According to PBEsol, AlGaN2 in P3m1 (+1.2% uniaxial strain along [0001]) (remark: without LO-TO splitting) has a highest phonon wavenumber at q = 0 (without LO–TO splitting) of 688 cm⁻¹.